Calculated properties

## a bilayer of BiTeI (Te-Bi-I from the bottom) midway between AbC AbC and AbC BcA stacking, sites lettered from the bottom, anions in capitals
r2SCAN+rVV10 results
remark: not checked against measurements
energy relative to AbC AbC stacking: 22.31 meV per unit cell
interlayer spacing between the facing atomic planes: 3.463 Å
electrostatic potential step (vacuum above minus below): -791.7 mV

## the aqueous cleavage of the Si-O bond of SiH3-OH by acid hydrolysis with H3O⁺, 3 further explicit waters, etchant at 1 mol/L, associative path
PBE0-D3(BJ)/SMD//B3LYP-D4 results
remark: this method missed its lab check; in ωB97M-V/SMD it lies below a neighboring minimum, so is no barrier from that side; probably too high, as the hydronium must stay beside the bond
Gibbs energy of the first transition state relative to the separated reactants (Si-O forms and H transfer, 25 °C): 36.5 kJ/mol
Gibbs energy of the second transition state relative to the separated reactants (Si-O breaks and H transfer, 25 °C): 42.5 kJ/mol

## heavily oxygen-doped AlN (P63mc, 6.25% of the nitrogen replaced, 3.0×10²¹ dopant atoms/cm³), periodic array of neutral dopants, at the undoped r2SCAN lattice
r²SCAN results
remark: not checked against measurements
change from spin-orbit coupling in the Fermi level's depth in the band (undoped host with as many electrons in rigid bands): 0.000 eV

## IrCl3 + SiHCl3 → Ir(SiCl3)Cl2 + HCl (silylation, gas phase)
CCSD(T)//ωB97X-D3(BJ) results
remark: not checked against measurements; a large T1 diagnostic; strong spin-orbit coupling is left out
reaction enthalpy at 298 K: -82.5 kJ/mol